When ordered Rb0.8K0.2At (space group #71) is calculated with r²SCAN+rVV10, the main component Vzz of the EFG tensor at K is 0.29 ×10²¹ V/m², the η of the EFG at K is 0.93, the magnitude of the K quadrupole coupling constant is 0.421 MHz and the highest-frequency K NQR line is 0.239 MHz.
When CdRbP (space group #194) is calculated with r²SCAN+rVV10, the main component Vzz of the EFG tensor at P is -3.93 ×10²¹ V/m² and the η of the EFG at P is 0.00.
When Al3FeHf3Si2 (space group #189) is calculated with r2SCAN meta-GGA, the main component Vzz of the EFG tensor at Hf is -7.88 ×10²¹ V/m², the η of the EFG at Hf is 0.63, the magnitude of the Hf quadrupole coupling constant is 642 MHz, the highest-frequency Hf NQR line is 132 MHz, the main component Vzz of the EFG tensor at Fe is -0.50 ×10²¹ V/m² and the η of the EFG at Fe is 0.00.
We ran r2SCAN meta-GGA on RuPt4 (space group I4/m) and found that its main component Vzz of the EFG tensor at Ru is -0.49 ×10²¹ V/m², its η of the EFG at Ru is 0.00, its magnitude of the Ru quadrupole coupling constant is 5.43 MHz and its highest-frequency Ru NQR line is 1.63 MHz.
We ran r²SCAN+rVV10 on MgYRbTe3 (space group #63) and found that its main component Vzz of the EFG tensor at Rb is 0.31 ×10²¹ V/m², its η of the EFG at Rb is 0.84, its magnitude of the Rb quadrupole coupling constant is 0.992 MHz, its highest-frequency Rb NQR line is 0.551 MHz, its main component Vzz of the EFG tensor at Y is 3.60 ×10²¹ V/m² and its η of the EFG at Y is 0.09.
When SnScAuTe3 (space group #63) is calculated with r²SCAN+rVV10, the main component Vzz of the EFG tensor at Sc is 1.96 ×10²¹ V/m², the η of the EFG at Sc is 0.96, the magnitude of the Sc quadrupole coupling constant is 10.4 MHz, the highest-frequency Sc NQR line is 2.02 MHz, the main component Vzz of the EFG tensor at Sn is -2.63 ×10²¹ V/m² and the η of the EFG at Sn is 0.54.
When Ga3ZnSc3Ge2 (space group #189) is calculated with r2SCAN meta-GGA, the main component Vzz of the EFG tensor at Sc is 1.22 ×10²¹ V/m², the η of the EFG at Sc is 0.12, the magnitude of the Sc quadrupole coupling constant is 6.49 MHz, the highest-frequency Sc NQR line is 1.39 MHz, the main component Vzz of the EFG tensor at Zn is -1.91 ×10²¹ V/m² and the η of the EFG at Zn is 0.00.
When Nb4InC2P (space group P-6m2) is calculated with r2SCAN meta-GGA, the main component Vzz of the EFG tensor at In is -21.9 ×10²¹ V/m², the η of the EFG at In is 0.00, the magnitude of the In quadrupole coupling constant is 409 MHz, the highest-frequency In NQR line is 68.2 MHz, the main component Vzz of the EFG tensor at C is 0.25 ×10²¹ V/m² and the η of the EFG at C is 0.00.
When proustite Ag3AsS3 is calculated with r2SCAN meta-GGA, the main component Vzz of the EFG tensor at Ag is -15.3 ×10²¹ V/m², the η of the EFG at Ag is 0.66, the main component Vzz of the EFG tensor at As is -17.1 ×10²¹ V/m², the η of the EFG at As is 0.00, the magnitude of the As quadrupole coupling constant is 128 MHz and the highest-frequency As NQR line is 64.2 MHz.
When Ta4Ti2Ba7O21 (space group #166) is calculated with r2SCAN meta-GGA, the main component Vzz of the EFG tensor at Ti is 2.86 ×10²¹ V/m², the η of the EFG at Ti is 0.00, the magnitude of the Ti quadrupole coupling constant is 17.1 MHz and the highest-frequency Ti NQR line is 3.66 MHz.
When GaIn2Sr (space group #129) is calculated with r2SCAN meta-GGA, the main component Vzz of the EFG tensor at Sr is 0.17 ×10²¹ V/m², the η of the EFG at Sr is 0.00, the magnitude of the Sr quadrupole coupling constant is 1.27 MHz, the highest-frequency Sr NQR line is 0.212 MHz, the main component Vzz of the EFG tensor at Ga is 1.33 ×10²¹ V/m² and the η of the EFG at Ga is 0.00.
When InTeI (space group #14) is calculated with r²SCAN+rVV10, the main component Vzz of the EFG tensor at In is -4.52 ×10²¹ V/m², the η of the EFG at In is 0.69, the magnitude of the In quadrupole coupling constant is 84.4 MHz, the highest-frequency In NQR line is 13.5 MHz, the main component Vzz of the EFG tensor at Te is -17.0 ×10²¹ V/m² and the η of the EFG at Te is 0.58.